Computed values

| Formula | Space group | Method | Electronic density of states near the Fermi level (within about 0.4 eV) [states/eV per atom] |
|---|---|---|---|
| orthorhombic Ag2In2GaSn3 | C222 | r2SCAN+SOC | 0.347 |